cubic RuSi [No. 221], 0.2 at% Si above stoichiometry
functional: r²SCAN + dilute-defect thermodynamics
remark: this method missed its lab check on diffusion in compounds
Q_eff (E_f + E_m) for diffusion via Ru vacancies at 300 °C: 4.24 eV
Q_eff (E_f + E_m) for diffusion via Si vacancies at 300 °C: 2.84 eV
apparent diffusion activation energy at 300 °C, Ru antisite–vacancy complex mechanism, formation plus migration: 8.31 eV
effective activation energy for divacancy-mediated diffusion at 300 °C (formation + migration): 3.82 eV

orthorhombic Ru2Si [No. 62], 0.2 at% Si above stoichiometry
functional: RPBE + dilute-defect thermodynamics
remark: the same calculation in r2SCAN missed its lab check on diffusion in compounds
effective activation energy for Ru vacancy-mediated diffusion along the a axis at 300 °C (formation + migration): 2.71 eV
effective activation energy for Si vacancy-mediated diffusion along the a axis at 300 °C (formation + migration): 5.38 eV